{"compound": "(10-10) face of AlN with all outermost Al singly NH2-terminated and all outermost N singly H-terminated", "system": "reaction N-AlMeCl* + NH2 → N-AlCl(NH2)* + Me (ligand's substitution by a radical; following N-H* + AlMe2Cl → N-AlMeCl* + CH4; the grafted Al is bonded to one N and one NH2 of the surface), 0.93 nm² supercell", "method": "r²SCAN+rVV10", "d_Al–N (newly formed bond, final state) [Å]": 1.85}